At the rev-vdW-DF2 level, PtAl2(311) surface (space group #225) (outer planes as cut: Pt/Al/Al/Pt at depths of 0.0/0.4/1.3/1.8 Å) (remark: not checked against measurements) shows an E_surf (at mid-range chemical potentials) of 1.89 J m-2, an E_surf (Al-poor limit) of 1.79 J m-2 and an E_surf (Al-rich limit) of 1.99 J m-2.
At the r²SCAN+rVV10 level, a free-standing (010) film of 10 cation layers cut from β (C2/m) Ga2O3 (indexed on a 12.2 × 3.0 × 5.8 Å cell, with 2 H2O taken up on each face per 69 Å² cell) (remark: this method missed its lab check) shows an E_surf (mean of both faces, relative to the crystal and free H2O at 0 K) of 0.91 J m-2 and a mean H2O uptake energy per molecule, relative to the adsorbate-free film (negative if downhill) of -1.884 eV.